Simulation summary

methylated amorphous SiO2 (a model of SiOCH), with 2.8 Si-CH3 and 1.4 OH per nm², reaction C5H15N2OSi* + H* → C5H16N2OSi at a full inhibitor layer of tris(dimethylamino)(methyl)silane (bound by SiMe(NMe2)3 + H* → SiC5H15N2* + C2H7N; 0.7 per nm²), 1.45 nm² cell / r2SCAN+rVV10 (remark: this method missed its lab check on layers' densities and losses; a higher saddle may lie on the way; from a constrained structure, not a true saddle; one patch of a glass that a learned potential made; the saddle may be that of another motion; the slab may have a lower form) / energy barrier to reaction: 6.11 eV
chlorine-terminated Si(001)-2×1 surface, in-plane strain −3.0% (positive = tensile), reaction H2(g) + Cl* → H* + HCl(g) (exchange with a surface group; the two bonds swap partners) at a surface Si atom, 2.22 nm² cell / rev-vdW-DF2//r2SCAN+rVV10 (remark: not checked against measurements) / surface reaction barrier from the adsorbed reactant, E_act: 2.04 eV / transition-state energy relative to the separated reactants: 2.00 eV / reverse barrier from the adsorbed products: 1.43 eV
clean GaAs(110), reaction Al(CH3)3(g) → Al(CH3)2* + CH3* (dissociative adsorption; Al(CH3)2 goes to the As atom and CH3 to the Ga atom) at two bonded surface atoms (bare Ga and bare As), 1.35 nm² cell / RPBE//r2SCAN+rVV10 (remark: r2SCAN+rVV10 missed its lab check on barriers) / surface reaction barrier from the adsorbed reactant, E_act: 0.11 eV / transition-state energy relative to the separated reactants: 0.11 eV / activation energy of the reverse reaction: 0.13 eV
clean (0001) facet of Ru, reaction C4H9S* → C4H9* + S* at a full inhibitor layer of butanethiol (bound by BuSH → C4H9S* + ½ H2; 5.7 per nm²), 1.57 nm² cell / RPBE//r2SCAN+rVV10 (remark: r2SCAN+rVV10 missed its lab check on layers' densities and losses) / energy barrier to reaction: 0.88 eV
β-Si3N4(0001) with 6.0 surface NH2 and 6.0 surface NH species per square nanometre, reaction N-H* + BCl3 → N-BCl2* + HCl (first ligand exchange), 1.50 nm² cell / rev-vdW-DF2//r2SCAN+rVV10 (remark: r2SCAN+rVV10 missed its lab check on barriers; the saddle may be that of another motion) / surface reaction barrier from the adsorbed reactant, E_act: 0.85 eV / transition-state energy relative to the separated reactants: -0.68 eV / reverse barrier from the adsorbed products: 0.20 eV
(100)-oriented Si0.5Ge0.5 with a 2×1 surface whose dimer atoms each carry one H, etch step (*Ge)2(*SiH)Ge(OH) + H2O(g) → (*Ge)(*SiH)Ge(OH)2 + *GeH (H2O breaking the Ge-Ge back bond), 1.22 nm² cell / RPBE//r2SCAN+rVV10 (remark: r2SCAN+rVV10 missed its lab check on barriers; one random arrangement of the alloy) / E(TS) − E(adsorbed reactants): 1.61 eV / transition-state energy relative to the separated reactants: 1.58 eV / reverse barrier height: 0.79 eV
germanium (100) surface in the 2×1 reconstruction with one fluorine atom at each end of every dimer, etch step (*Ge)2(*GeF)GeF + HF(g) → (*Ge)2GeF2 + *GeHF (HF breaking the Ge-Ge dimer bond), 1.28 nm² cell / r2SCAN+rVV10 (remark: this method missed its lab check on barriers) / E(TS) − E(adsorbed reactants): 1.26 eV / transition-state energy relative to the separated reactants: 0.75 eV / reverse barrier height: 1.70 eV
a-SiC:H with 42 at.% H (modeled as Si40C44H60), reaction Si-H + H2O → Si-OH + H2 of one molecule with one Si-H bond, at the bond with the lowest transition state found / rev-vdW-DF2 on r2SCAN+rVV10 geometries (remark: barely checked against measurements; the glass is a bond-switching model; probably about 0.2 eV too low, to judge by coupled cluster on molecules) / transition-state energy above the molecule's lowest state beside the bond: 1.35 eV
a-HfO2 (6.7 OH/nm²), reaction O-H* + Ru(dmpd)2 → O-Ru(dmpd)* + Hdmpd (Ru(dmpd)2 = bis(2,4-dimethylpentadienyl)ruthenium), 1.19 nm² cell / HSE06-D3(BJ)//r2SCAN+rVV10 (remark: r2SCAN+rVV10 missed its lab check on barriers; an approximate top, which may be no true saddle; one patch of a glass that a learned potential made; the saddle may be that of another motion) / E_TS − E_IS, with the adsorbed state as initial state (IS): 1.68 eV / transition-state energy relative to the separated reactants: -0.04 eV
bare TiN(100), reaction Ru(EtCp)(dmpd) → Ru(EtCp)* + dmpd* (Ru(EtCp)(dmpd) = (2,4-dimethylpentadienyl)(ethylcyclopentadienyl)ruthenium) at a full inhibitor layer of acetylacetone (enol) (bound by Hacac → C5H7O2* + ½ H2; 3.4 per nm²), less one molecule per cell,, 1.78 nm² cell / optB88-vdW//r2SCAN+rVV10 (remark: not checked against measurements; from a constrained structure, not a true saddle; its electronic state is in doubt) / E_TS − E_IS, with the adsorbed state as initial state (IS): 5.05 eV
hydrogen-terminated 4H-SiC(0001) surface with one H bonded to each topmost Si, reaction Si-H* + HfCl4 → Si-Cl* + HfHCl3, 0.98 nm² cell / optB88-vdW//r2SCAN+rVV10 (remark: r2SCAN+rVV10 missed its lab check on barriers; on the hexagonally stacked one of this polytype's two terraces) / E_TS − E_IS, with the adsorbed state as initial state (IS): 1.62 eV / transition-state energy relative to the separated reactants: 1.18 eV
a-Al2O3 (7.2 OH/nm²), reaction PhPO3H2 → C6H6O3P* + H* (by O-H scission; PhPO3H2 = phenylphosphonic acid), 1.11 nm² cell / HSE06-D3(BJ)//r2SCAN+rVV10 (remark: r2SCAN+rVV10 missed its lab check on barriers; a lower path may exist; includes a surface proton's move; one patch of a glass that a learned potential made; other bonds change too; the slab has a lower form) / E_TS − E_IS, with the adsorbed state as initial state (IS): 0.87 eV